Compound & Space group & System & Method & Remark & Result \\
\hline
aqueous Si-O scission with OH⁻ as the etching species (SiF$_3$-OSiH$_3$ cluster for SiO$_2$) & - & 3 added explicit waters, c(etchant) = 1 mol/L, along the associative path & r2SCAN-D4/SMD//B3LYP-D4 & this method missed its lab check & Gibbs energy of the fourth transition state relative to the separated reactants (Si-O breaks, 25 °C) -26.4 kJ/mol; Gibbs energy of the product complex relative to the separated reactants (25 °C) -65.9 kJ/mol \\
wurtzite GaN & P63mc & Mg on Ga's site & DD-RSH-CAM & this method missed its lab check on levels & zero phonon line (electron capture at charge 0) 2.95 eV; relaxation energy (electron capture at charge 0) 0.59 eV; mean phonon energy (electron capture at charge 0) 58 meV; lower bound on the Huang Rhys factor (electron capture at charge 0) 10.2; classical barrier to nonradiative capture (electron capture at charge 0) 2.36 eV; emission peak if radiative (electron capture at charge 0) 2.36 eV \\
gaseous c-C4H2F4 & - & name: 3,3,4,4-tetrafluorocyclobutene & ωB97X-D3(BJ) & - & zero-point energy 1.532 eV \\
amorphous multicomponent oxide with In, Ga and Zn cations in a mole ratio of 1:3:6 & - & O atom (bonded to 2 In and 2 Zn; 3.80 Å from the defect) at interstitial H (charge +1; as a hydroxyl; nearest metals Zn at 2.4 Å, Zn at 2.5 Å, Zn at 2.7 Å, Ga at 2.9 Å and In at 2.9 Å) & HSE06 on r2SCAN geometries & such values missed their lab check; a learned potential made the glass & quadrupole coupling C_Q of ¹⁷O -2.14 MHz \\
gas-phase reaction Ni(EtCp)2 + H2 → Ni(EtCp)H + EtCpH & - & - & transition-state theory on PBE0-D3(BJ) & not checked against measurements; the saddle lies below the separated products; oxidative addition wasn't searched & log10 of the rate per molecule in s⁻¹ under 100 Pa of the co-reactant (200 °C) -10.9; log10 of the rate per molecule in s⁻¹ under 100 Pa of the co-reactant (300 °C) -8.3; log10 of the rate per molecule in s⁻¹ under 100 Pa of the co-reactant (400 °C) -6.5 \\
aqueous conversion of [SbF2(OH)3]²⁻ (roughly square pyramidal, singlet) to [SbOF2(OH)]²⁻ (seesaw, singlet) & - & mass-balanced with liquid-phase water & r2SCAN-D4/SMD//B3LYP-D4 with no outer waters & not checked against measurements & standard Gibbs energy change at 25 °C 19.1 kJ/mol \\
Ru (hcp) bicrystal with a (11-25) symmetric tilt boundary, rotation axis [1-100] & - & - & PBEsol & the same calculation in r2SCAN missed its lab check & grain boundary energy 2.286 J/m² \\
atomic N adsorbed on bare α-Al2O3(0001) & - & coverage 0.73 per nm² & r2SCAN+rVV10 & - & shortest bond from adsorbate N to surface Al 1.89 Å; shortest bond from adsorbate N to surface O 1.50 Å \\
H interstitial near the amorphous Al$_2$O$_3$/amorphous SiO$_2$ interface & - & 3.6 Å from interface 2 in a-SiO$_2$, bonded to 1 O for q = +1 and to 1 Si for q = -1 & HSE06 & one site in one model; this method missed its lab check & transition level above valence band of amorphous Al2O3 (+1/-1) 4.10 eV; transition level below conduction band of amorphous Al2O3 (+1/-1) 1.34 eV; transition level above valence band of amorphous SiO2 (+1/-1) 4.59 eV; transition level below conduction band of amorphous SiO2 (+1/-1) 2.88 eV \\
H at an O vacancy site in amorphous In Zn oxide with In and Zn in the atomic ratio 5:1 & - & - & HISS & a learned potential made the glass; not checked against measurements; leaves out levels buried in the valence band; some of its traps are shallow in r2SCAN, and may ionise in a larger cell & standard deviation over sites of the filled Kohn-Sham defect level (charge -1) 0.38 eV \\
otherwise Cl-covered Si(001)-2×1 & - & reaction SiH3Cl(g) → SiH3* + Cl* (dissociative adsorption) at the two atoms of one dimer (bare Si and bare Si), 2.36 nm² cell & r2SCAN+rVV10 & its k-points omit Γ, so the gap may be too wide & computed gap of the thin slab with its surface states (before the step) 1.16 eV; computed gap of the thin slab with its surface states (at the transition state) 1.56 eV; computed gap of the thin slab with its surface states (with the products adsorbed) 1.84 eV \\
CrB-type calcium monosilicide & - & - & RPBE & not checked against measurements & Fermi surface area summed over both spins 11.2 Å⁻²; mean Fermi velocity 4.53 ×10⁵ m/s; density of states at the Fermi level 0.431 states/(eV atom) \\
amorphous multicomponent oxide with In, Ga and Zn cations in a mole ratio of 3:1:2 & - & Zn atom (bonded to 5 O; 3.74 Å from the defect) at an O vacancy holding one H (charge +1; as H on metal; the missing O was bonded to 2 In, 1 Ga and 1 Zn; nearest metals In at 2.0 Å, In at 2.2 Å, Ga at 2.3 Å, Zn at 2.9 Å and Ga at 3.3 Å) & r2SCAN & such values missed their lab check; a learned potential made the glass & quadrupole coupling C_Q of ⁶⁷Zn 13.7 MHz; field-gradient asymmetry η 0.54 \\
clean 2×1-reconstructed Ge(001) surface & - & band of the twist of SiH2 bonded to Ge and Si (mixed with the rock of SiH3 bonded to Si; wag of SiH2 bonded to Ge and Si; one mode per cell) at the reacting site after the step Si2H6(g) → Si2H5* + H* (at neighbouring atoms of two dimers in one row (bare Ge and bare Ge)), in-plane cell area of 2.6 nm² & r2SCAN+rVV10 & the product may have lower forms & harmonic wavenumber 672 cm-1; harmonic wavenumber with D in place of H 491 cm-1 \\
low quartz (silica) & - & interstitial sodium atom (Na$_\text{i}$), total magnetic moment 1 μB for q = 0 and 0 μB for q = -1, metastable configuration at q = -1 & HSE06 & one charge is never the lowest (negative U); one vibration describes it poorly; such barriers missed their lab check, and real ones can be far lower & classical capture barrier from the configuration-coordinate curves (electron capture at charge 0) 0.18 eV; Marcus capture barrier (electron capture at charge 0) 0.18 eV; Marcus capture barrier (hole capture at charge -1) 1.33 eV \\
gas-phase reaction GeH3(NMe2) → GeH3 + NMe2 & - & - & r2SCAN-D4//PBE0-D3(BJ) & not checked against measurements & bond dissociation enthalpy at 298 K 267.8 kJ/mol \\